Simulation summary

crystal & system & theory & remark & zero-point correction to the reaction energy (from the separated reactants to the product) [eV] \\
\hline
2×1-reconstructed Si$_{0.5}$Ge$_{0.5}$(100) surface, one Cl per dimer atom & etch step (*Ge)2GeCl2 + H(g) → (*Ge)GeHCl2 + *Ge• (H• breaking the Ge-Ge back bond; once the site has reacted with 1 Cl2), at a site where one Ge atom starts bonded to Cl at 2.14, Cl at 2.25, Ge at 2.43, Ge at 2.53 Å, 1.22 nm² cell & r²SCAN+rVV10 & includes the strain of a crowded layer; one random arrangement of the alloy & 0.21 \\